DFT results

Formula; Space group; Case; Method; Remark; Work function [eV]
Ti3Mo2Pt; Cmmm; (010) surface, 13.2 Å film; r²SCAN; -; 4.29
Y6RuSb2; P-62m; (10-10) surface, 14.1 Å film; HSE12s; -; 2.95
La2Rh2Pd; P4/mbm; (101) surface, 3.4 Å film; r²SCAN; -; 2.54
MoRh4Pt4; I4/mmm; (100) surface, 16.3 Å film; HSE; -; 5.13
TiBi2; Fddd; (010) surface, 7.6 Å film; HSE; -; 4.15
Zr3VTe8; R-3m; free-standing 2D crystal, 1 layer; rVV10; -; 5.10
HfNi2Cu; I4/mmm; (100) surface, 3.8 Å film; GGA-PBEsol; -; 4.11
Co2Ag3Cu; P3m1; (11-20) surface, 8.1 Å film; BEEF-vdW; -; 4.42
NiSbTe; P213; (110) surface, 8.9 Å film; HSE; -; 4.57
PdNi4Cu4; I4/mmm; (110) surface, 10.7 Å film; GGA-PBEsol; -; 4.99
TiNbSb; P4/nmm; (100) surface, 8.8 Å film; r²SCAN; -; 3.76
ZrTe2; P63mc; sheet, 3 layers; HSE06+D3(BJ); doubtful: the result may have an error that comes from the set-up or the analysis; 4.90
MnSnSe4; C2/m; free-standing 2D crystal, 2 layers; r²SCAN; doubtful; 5.89
ZrTi3Nb3; P21/m; (110) surface, 7.7 Å film; HSE; -; 3.52
Sc2CuS; Cmcm; (110) surface, 10.5 Å film; optB88-vdW; -; 2.73
CrRh3; Pm-3m; (111) surface, 8.6 Å film; LDA; -; 5.27
Sr2Pd2Bi3; C2/m; (100) surface, 5.3 Å film; GGA-PBEsol; doubtful; 2.80
ordered Ba2Si0.5Ge0.5; R-3m; (11-20) surface, 11.1 Å film; LDA; -; 2.61
BaPdAgZn; -; (11-20)-cut slab, about 9 Å thick, with Au for the outermost Ag; HSE; -; 3.16
Ti2AlN MAX phase; -; (10-10) surface, 5.1 Å film; HSE; -; 4.16
hafnium dodecaboride; Fm-3m; (001) surface, 11.0 Å film; r2SCAN+rVV10; -; 5.35
NbNi; P4/mmm; (101) surface, 13.2 Å film; BEEF-vdW; -; 4.78
Sc4TiN5; I4/mmm; (110) surface, 6.6 Å film; r²SCAN; -; 2.47
ThOsSi3; I4mm; (100) surface, 6.3 Å film; GGA-PBEsol; -; 4.17
Au5Cu; -; (010)-cut slab, about 8 Å thick ({11-20} on the underlying hexagonal axes), with Ag for the outermost Au; HSE; -; 4.12
YRh2Sn; P63/mmc; (10-10) surface, 7.7 Å film; AM05; -; 3.46
CaTaGe; P4/nmm; (101) surface, 3.6 Å film; r2SCAN+SOC; -; 2.45
CoNi3; P4/mmm; (110) surface, 5.2 Å film; r²SCAN; -; 4.83
AgCu2; P3112; (11-20) surface, 8.4 Å film; HSE; -; 4.25
TaRu3Ge2; -; (101)-cut slab, about 11 Å thick (on the ordered crystal's own axes), with Pt for the outermost Ru; HSE; -; 5.07
CaMgZn2Al; I-4m2; (100) surface, 8.4 Å film; GGA-PBEsol; -; 3.50
ordered W1.5Mo0.5Cr; P4/mmm; (101) surface, 11.6 Å film; v2-sregTM; -; 4.26